Calculated properties

| formula | space group | functional | formation energy [eV/atom] | experimental value |
|---|---|---|---|---|
| TiFeRbO₄ | P321 | r2SCAN+U | -2.42 | - |
| NbAlZn₂N₄ | I4̄ | r2SCANh | -0.88 | - |
| Cs₂Te₅ | Cmcm | r²SCAN | -0.69 | - |
| BaTe | P63/mmc | GGA-PBE | -1.79 | BaTe (Fm-3m): formation enthalpy = -269.6 kJ/mol |
| GaCsSe₃ | P2₁/c | GGA-PBE | -0.80 | - |
| GeP | I4mm | r2SCAN+rVV10 | 0.08 | GeP (C2/m): formation enthalpy = -21 kJ/mol (298.15 K) |
| double perovskite InBiCs₂Cl₆ | - | r²SCAN | -1.62 | - |
| Zr₅BSb₃ | P6₃/mcm | r²SCAN | -0.89 | - |
| V₂Rb₇F₁₁ | I4/mmm | r²SCAN | -2.98 | - |
| Fe₃Ni₂F₁₀ | C2/m | r2SCAN+U | -2.41 | - |
| CuMnBaAs₂ | Cccm | r²SCAN | -0.78 | - |
| cryolite-type GdNa₃Cl₆ | P2₁/c | GGA-PBE | -2.04 | - |
| TlOH | P2₁ | rev-vdW-DF2 | -0.84 | TlOH (phase not stated): formation enthalpy = -0.8303 eV/atom (298 K) |
| AuS₂I | C2/m | r2SCAN+D4 | 0.01 | - |
| EuS₃ | Aea2 | r2SCAN+rVV10 | -1.21 | - |
| Cu₃K₂CsSb₂ | R3̄m | r²SCAN | -0.31 | - |
| CaIBr | I4/m | GGA-PBE | -1.85 | - |
| CuFeO₅P | Pnma | r2SCANh | -1.89 | - |
| TaBa₂TlO₆ | I4/m | r²SCAN | -2.68 | - |
| NaW2O6 | P4/mmm | r2SCAN+U | -2.22 | - |
| PdCsI₃ | Pm3̄m | r2SCAN+rVV10 | -0.88 | - |
| LuHSe | P6̄m2 | r2SCAN+rVV10 | -1.59 | - |
| Li₃As | P6/mmm | GGA-PBE | -0.61 | Li3As (P63/mmc): formation enthalpy = -340 kJ/mol |
| GaCu₂BS₄ | I4̄2m | r²SCAN | -0.54 | - |